{"compound": "Au3F8", "space_group": "P21/c", "system": "(10-1) surface, ending in F over AuF2", "method": "r²SCAN+rVV10", "calculated surface band gap [eV]": 0.54}
{"compound": "CaCO₃(-111) surface", "space_group": "P-1", "system": "outermost layer 2 O, subsurface O", "method": "r2SCAN", "calculated surface band gap [eV]": 5.32}
{"compound": "AlSiSe₃(0001) surface", "space_group": "P-31m", "system": "outermost layer 3 Se, subsurface Si", "method": "r²SCAN+rVV10", "calculated surface band gap [eV]": 2.11}
{"compound": "Mg₃VO₄(10-1) surface", "space_group": "P2/c", "system": "outermost layer Mg₃VO₄, subsurface Mg₃VO₄", "method": "r²SCAN+U", "calculated surface band gap [eV]": 1.33}
{"compound": "FeIn(BO₃)₂(01-12) surface", "space_group": "R-3", "system": "outermost layer a half-occupied layer of B₂O₂, subsurface 2 O", "method": "r²SCAN+U", "calculated surface band gap [eV]": 2.47}
{"compound": "La₄Ga₂O₉(20-1) surface", "space_group": "P2₁/c", "system": "outermost layer GaO₂, subsurface La₄O₅", "method": "r2SCAN", "calculated surface band gap [eV]": 3.52}
{"compound": "HP-clinoenstatite MgSiO₃(010) surface", "system": "outermost layer MgO₂, subsurface MgSi₂O₂", "method": "r2SCAN", "calculated surface band gap [eV]": 5.09}
{"compound": "trigonal Te(10-11) surface", "system": "outermost layer Te, subsurface Te and Te", "method": "r²SCAN+rVV10", "calculated surface band gap [eV]": 0.00}
{"compound": "CsHSi₂O₅(011) surface", "space_group": "Pnma", "system": "outermost layer a half-occupied layer of H, subsurface O", "method": "r2SCAN", "calculated surface band gap [eV]": 4.14}
{"compound": "C₁₂H₆KN₄O₂S(010) surface", "space_group": "P2₁/m", "system": "outermost layer O, subsurface KC₁₂N₄H₆S", "method": "r²SCAN+rVV10", "calculated surface band gap [eV]": 0.40}
{"compound": "Ba3P2S8", "space_group": "P-3m1", "system": "(10-11) surface, ending in 2 S over Ba", "method": "r²SCAN+rVV10", "calculated surface band gap [eV]": 2.28}
{"compound": "ZrSe3", "space_group": "P21/m", "system": "(10-1) surface, ending in Se over 2 Se", "method": "r²SCAN+rVV10", "calculated surface band gap [eV]": 0.61}
{"compound": "CsDyMo₂O₈(100) surface", "space_group": "P2/c", "system": "outermost layer a half-occupied layer of Cs, subsurface O", "method": "r2SCAN", "remark": "4f levels left out", "calculated surface band gap [eV]": 3.93}
{"compound": "K₂NaTlF₆(100) surface", "space_group": "Fm-3m", "system": "outermost layer a half-occupied layer of K₂F₂, subsurface NaTlF₄", "method": "r2SCAN", "calculated surface band gap [eV]": 4.30}
{"compound": "anapaite (Ca₂Fe(PO₄)₂·4H₂O)", "system": "(100)-oriented surface, outermost layer O, subsurface H", "method": "r²SCAN+U", "calculated surface band gap [eV]": 3.71}
{"compound": "Ba₂BiInSe₅(100) surface", "space_group": "Cmc2₁", "system": "outermost layer Ba₂BiInSe₅, subsurface Ba₂BiInSe₅", "method": "r²SCAN+rVV10", "calculated surface band gap [eV]": 1.31}
{"compound": "stannite-type CuZn₂InS₄(101) surface", "system": "outermost layer a half-occupied layer of Cu, subsurface S", "method": "r2SCAN", "calculated surface band gap [eV]": 1.19}
{"compound": "RbLaNb₂O₇(010) surface", "space_group": "Imma", "system": "outermost layer a half-occupied layer of Rb, subsurface O", "method": "r2SCAN", "calculated surface band gap [eV]": 2.42}
{"compound": "Ca4MgTe5", "space_group": "R-3m", "system": "(10-14) surface, ending in Te (out of CaTe) over Ca (out of CaTe), Te (out of CaTe), Ca (out of CaTe) and MgTe", "method": "r²SCAN+rVV10", "calculated surface band gap [eV]": 0.91}
{"compound": "Zn3Mn3O8", "space_group": "C2/m", "system": "(20-1) surface, ending in half a plane of Zn over Zn and O", "method": "r2SCAN", "calculated surface band gap [eV]": 0.11}
{"compound": "ZnPt₃O₆(001) surface", "space_group": "Cmmm", "system": "outermost layer a half-occupied layer of Pt₂O₂, subsurface ZnPtO₄", "method": "r2SCAN", "calculated surface band gap [eV]": 0.00}
{"compound": "Rb₂PbCr₂O₈(0001) surface", "space_group": "R-3m", "system": "outermost layer Rb, subsurface 3 O", "method": "r2SCAN", "calculated surface band gap [eV]": 2.66}
{"compound": "Rb2C6O4Br2·2H2O", "space_group": "P21/c", "system": "(101) surface, ending in Rb (out of RbC2O2H) over Br, half a plane of H, O, C, C2O2H (out of RbC2O2H), RbC2O2H, C, O, Br, 2 H, Br, O, C, RbC2O2H and RbC2O2H", "method": "r²SCAN+rVV10", "calculated surface band gap [eV]": 1.55}
{"compound": "SnC₂O₄(10-1) surface", "space_group": "C2/c", "system": "outermost layer O, subsurface O and C", "method": "r²SCAN+rVV10", "calculated surface band gap [eV]": 2.83}